Computed values

Within PBEsol, tetragonal Hf2CrAg [P4/mmm] (remark: without LO-TO splitting) is found to have a highest-frequency Γ mode without LO–TO splitting of 230 cm^-1.